Simulation summary

hydroxylated alpha-phase Al2O3(0001) carrying 5.1 on-top OH and 5.1 bridging OH per nm², etch step *Al + *OH + HBr(g) → *Al-Br + H2O(g) (HBr turning OH into H2O), 1.37 nm² slab model | r2SCAN+rVV10 (remark: other bonds change too) | newly formed Al–Br bond distance in the product state: 2.32 Å
slab of AlN(10-10) with one NH2 adsorbed at each top-layer Al site and one H at each top-layer N site, etch step *Al + *NH2 + HBr(g) → *Al-Br + NH3(g) (HBr turning NH2 into NH3; once the site has reacted with 1 HBr), 0.93 nm² slab model | r2SCAN+rVV10 (remark: the surface itself has a lower, rearranged form) | newly formed Al–Br bond distance in the product state: 2.79 Å